r2SCAN meta-GGA predicts that Sc₈CP₃Se₃ [R3̄m, #166] has an optical dielectric constant (real part, 633 nm) of 5.3 and an imaginary part of the dielectric function at 633 nm of 5.0.
r2SCAN meta-GGA predicts that Mg₄Rh₇Ge₆ [Im3̄m, #229] has an optical dielectric constant (real part, 633 nm) of 4.6 and an imaginary part of the dielectric function at 633 nm of 23.
r2SCAN meta-GGA gives Sc₂Rh₃Ga₂ [C2/m, #12] an optical dielectric constant (real part, 633 nm) of 1.1 and an imaginary part of the dielectric function at 633 nm of 20.
r2SCAN meta-GGA predicts that Sr₃Cu₂Ge₄ [C2/m, #12] has an optical dielectric constant (real part, 633 nm) of 7.0 and an imaginary part of the dielectric function at 633 nm of 13.
r2SCAN meta-GGA predicts that MoIr₂Zn [P4/mmm, #123] has an optical dielectric constant (real part, 633 nm) of -3.5 and an imaginary part of the dielectric function at 633 nm of 37.
r2SCAN meta-GGA predicts that NbMoCr₄ [F4̄3m, #216] has an optical dielectric constant (real part, 633 nm) of 7.1 and an imaginary part of the dielectric function at 633 nm of 45.
r2SCAN meta-GGA predicts that YMg3Au2 [Pmc21] has an optical dielectric constant (real part, 633 nm) of -12 and an imaginary part of the dielectric function at 633 nm of 18.
r2SCAN meta-GGA gives La2PtAl [Amm2] an optical dielectric constant (real part, 633 nm) of -6.1 and an imaginary part of the dielectric function at 633 nm of 19.
r2SCAN+rVV10 gives CaNi [R3̄m, #166] an optical dielectric constant (real part, 633 nm) of -0.85 and an imaginary part of the dielectric function at 633 nm of 11.
r2SCAN meta-GGA predicts that MgIr₂Ge [Fm3̄m, #225] has an optical dielectric constant (real part, 633 nm) of 2.2 and an imaginary part of the dielectric function at 633 nm of 19.
r2SCAN meta-GGA predicts that ordered ScTe₀.₂₅Se₀.₇₅ [Pmmm, #47] has an optical dielectric constant (real part, 633 nm) of -3.2 and an imaginary part of the dielectric function at 633 nm of 3.5.
r2SCAN meta-GGA predicts that ScCuGe [P6₃mc, #186] has an optical dielectric constant (real part, 633 nm) of 19 and an imaginary part of the dielectric function at 633 nm of 37.
r2SCAN meta-GGA gives CaZnAl [Imm2, #44] an optical dielectric constant (real part, 633 nm) of -7.8 and an imaginary part of the dielectric function at 633 nm of 26.
r2SCAN meta-GGA predicts that VRh6Sb [P4/mmm] has an optical dielectric constant (real part, 633 nm) of -14 and an imaginary part of the dielectric function at 633 nm of 53.
r2SCAN meta-GGA gives MgRu₂Si₂ [I4/mmm, #139] an optical dielectric constant (real part, 633 nm) of -2.7 and an imaginary part of the dielectric function at 633 nm of 23.
r2SCAN meta-GGA gives SrGaN [P4/nmm, #129] an optical dielectric constant (real part, 633 nm) of 1.5 and an imaginary part of the dielectric function at 633 nm of 5.1.
r2SCAN meta-GGA gives TiVS₂ [Pmma, #51] an optical dielectric constant (real part, 633 nm) of 4.9 and an imaginary part of the dielectric function at 633 nm of 13.
r2SCAN meta-GGA gives Y₂PtZn₂ [C2/m, #12] an optical dielectric constant (real part, 633 nm) of -6.8 and an imaginary part of the dielectric function at 633 nm of 14.
r2SCAN meta-GGA gives Sc₂MgRuC [P4/mmm, #123] an optical dielectric constant (real part, 633 nm) of -0.49 and an imaginary part of the dielectric function at 633 nm of 19.
r2SCAN meta-GGA predicts that Ta4C3N [Pm-3m] has an optical dielectric constant (real part, 633 nm) of -19 and an imaginary part of the dielectric function at 633 nm of 8.1.
r2SCAN meta-GGA predicts that Ag4ZnGa4 [I4/mmm] has an optical dielectric constant (real part, 633 nm) of -31 and an imaginary part of the dielectric function at 633 nm of 24.
r2SCAN meta-GGA gives MgAgAl [Amm2, #38] an optical dielectric constant (real part, 633 nm) of -24 and an imaginary part of the dielectric function at 633 nm of 26.
r2SCAN meta-GGA gives Y₅Au₂Bi [I4/mcm, #140] an optical dielectric constant (real part, 633 nm) of -2.1 and an imaginary part of the dielectric function at 633 nm of 12.
r2SCAN meta-GGA predicts that Ni₂RhGa₃ [P4/mmm, #123] has an optical dielectric constant (real part, 633 nm) of -0.44 and an imaginary part of the dielectric function at 633 nm of 12.